DFT (LDA) predicts that Tl2TeCl4IBr in I4 (remark: doubtful: it includes the strain energy of another functional's geometry) has a mixing energy relative to Tl$_{2}$TeCl$_{4}$I$_{2}$ and Tl$_{2}$TeCl$_{4}$Br$_{2}$ in the I4/m structure of 3.565 meV per atom.